- tetragonal PtHg<sub>2</sub>(100) (P4/mmm): DFT-r2SCAN workfunction 4.36 eV